Computed values

## orthorhombic Mg3Cd5Te8 (Amm2), Amm2 order with 38% unlike pairs
LDA results
energy relative to the Amm2 order with 54% unlike pairs: -0.632 meV/atom